DFT results

A lithium interstitial (Liᵢ) in MgAl₂O₄ spinel was studied in HSE06 (remark: a lower state may be missing; this method missed its lab check), where its highest stable charge equals 1 e and its lowest stable charge equals 0.00 e. A tantalum-on-aluminum substitution (TaAl) in luzonite-type Ga₀.₇₅Al₀.₂₅As (ordered alloy) was studied in HSE06 (remark: a charge may not be stable), where its highest stable charge equals 2 e.